DFT results

SnZnTe₂ in No. 186, atomically thin sheet, 1 monolayer
functional: HSE06+D3(BJ)
remark: doubtful
valence band maximum below the vacuum level: 6.18 eV